First-principles data

Q: What does HISS give for a Sb-for-Y substitution in C-type yttrium oxide (6-fold O-coordinated Y site, mean distance 2.28 Å, total magnetic moment 0 μB for q = -2 and 1 μB for q = -3) (remark: it has rearranged away from the named sites; one charge is never the lowest (negative U); one vibration describes it poorly; from an extrapolated curve; such values missed their lab check)?
A: The Huang Rhys factor (charge -3, from the geometry of charge -2) is 98.

Q: What does DFT-r2SCAN give for a pair made of an Al-for-Si substitution and an O vacancy in low quartz (silica) (overall spin moment 0 μB when the defect charge is +1, 1 μB when it is 0, metastable arrangement when it is 0) (remark: one charge is never the lowest (negative U); one vibration describes it poorly; such values missed their lab check)?
A: The Huang Rhys factor (charge +1, from the geometry of charge 0) is 57, the effective phonon energy (charge +1, along the +1/0 configuration coordinate) is 26 meV, the effective phonon energy (charge 0, along the +1/0 configuration coordinate) is 37 meV and the emission width at 0 K (hole capture at charge 0) is 0.67 eV.

Q: What does DFT-r2SCAN give for the N interstitial in ordered Hf0.5Zr0.5O2 (Pc) (overall spin moment 0 μB when the defect charge is +3, 1 μB when it is +2, metastable arrangement when it is +2) (remark: one vibration describes it poorly; from an extrapolated curve; such values missed their lab check)?
A: The Huang Rhys factor (charge +2, from the geometry of charge +3) is 110.

Task: estimate the HISS result for a pair made of the H interstitial and an O self-interstitial in monoclinic hafnium oxide (P21/c) (overall spin moment 1 μB when the defect charge is -2, 0 μB when it is -3, metastable arrangement when it is -3) (remark: one charge is never the lowest (negative U); the pair isn't bound at some charges; one vibration describes it poorly; such values missed their lab check).
Answer: Huang Rhys factor (charge -2, from the geometry of charge -3) 49, effective phonon energy (charge -2, along the -2/-3 configuration coordinate) 58 meV and effective phonon energy (charge -3, along the -2/-3 configuration coordinate) 37 meV

Task: estimate the DFT-HSE06 result for a C-for-O substitution in wurtzite zinc oxide (P63mc) (overall spin moment 0 μB when the defect charge is +6, 1 μB when it is +5, metastable arrangement when it is +6) (remark: one charge is never the lowest (negative U); an unsure charge correction; one vibration describes it poorly; from an extrapolated curve; such values missed their lab check).
Answer: Huang Rhys factor (charge +5, from the geometry of charge +6) 65

Q: What does HISS give for a Si self-interstitial in diamond cubic silicon (Fd-3m) (overall spin moment 1 μB when the defect charge is +1, 0 μB when it is 0, metastable arrangement when it is 0) (remark: one charge is never the lowest (negative U); one vibration describes it poorly; such values missed their lab check)?
A: The Huang Rhys factor (charge +1, from the geometry of charge 0) is 23, the effective phonon energy (charge +1, along the +1/0 configuration coordinate) is 20 meV, the Huang Rhys factor (charge 0, from the geometry of charge +1) is 18, the effective phonon energy (charge 0, along the +1/0 configuration coordinate) is 13 meV, the emission width at 0 K (electron capture at charge +1) is 0.11 eV and the emission width at 0 K (hole capture at charge 0) is 0.20 eV.

Q: What does HISS give for a C-for-Si substitution in β-silicon nitride (P63/m) (total spin moment of 1 μB in the +1 charge state and 0 μB in the 0 charge state) (remark: one vibration describes it poorly; from an extrapolated curve; such values missed their lab check)?
A: The Huang Rhys factor (charge +1, from the geometry of charge 0) is 32.

Task: estimate the DD-r2SCAN result for a pair made of a Ge-for-Si substitution and the H interstitial in 4H-silicon carbide (Si site with quasi-cubic stacking, spin magnetic moments of 0 μB in the +1 charge state and 1 μB in the 0 charge state, with the +1 state in a metastable atomic configuration) (remark: one charge is never the lowest (negative U); one vibration describes it poorly; such values missed their lab check).
Answer: Huang Rhys factor (charge +1, from the geometry of charge 0) 19, effective phonon energy (charge +1, along the +1/0 configuration coordinate) 142 meV and effective phonon energy (charge 0, along the +1/0 configuration coordinate) 71 meV